DFT results

Within rev-vdW-DF2, CH3C(O)CCHC(CCH)CH(CH)CH2 adsorbed on Ru(10-15) is found to have a minimum bond length from adsorbed-species carbon to surface ruthenium of 2.07 angstrom, a minimum bond length from adsorbed-species oxygen to surface ruthenium of 1.99 angstrom, a largest C-C bond length inside the adsorbate of 1.54 angstrom and a C-O bond length of the adsorbed species of 1.34 angstrom.